DFT results

Formula & Symmetry & Functional & Electron effective mass [mₑ] \\
\hline
Cu2DyLuO2Se2 & P4mm, tetragonal & r2SCAN meta-GGA & 0.25 \\
C15H9NO2 & P-1, triclinic & r²SCAN+rVV10 & 7.00 \\
TmHO & F-43m & r2SCAN meta-GGA & 0.63 \\
GaMnSe3 & C2/m, monoclinic & r²SCAN+rVV10 & 4.40 \\
Ag2CsF6Ga & R-3, rhombohedral & r2SCAN meta-GGA & 0.50 \\
Br6ErIn2K & R3, rhombohedral & r²SCAN+rVV10 & 1.20 \\
BiBr6K2Na & P2_1/c, monoclinic & r²SCAN+rVV10 & 1.10 \\
PbV6O11 & Cc & r²SCAN+U & 13.00 \\
SrGa2As2O7 & R32 & r2SCAN meta-GGA & 1.70 \\
BeLa3LuS7 & P6_3, hexagonal & r2SCAN meta-GGA & 1.00 \\
AsCrTe & Pca2_1, orthorhombic & r2SCAN meta-GGA & 1.20 \\
GeTeCl & P-1 & r²SCAN+rVV10 & 0.19 \\
CdMn2O14P4 & P-1, triclinic & r²SCAN+U & 2.60 \\
TlCmTe2 & R-3m, rhombohedral & r²SCAN+rVV10 & 0.68 \\
tantalum(V) oxide & Pmmn, orthorhombic & r2SCAN meta-GGA & 0.50 \\
2H-tantalum(IV) sulfide & - & r²SCAN+rVV10 & 2.50 \\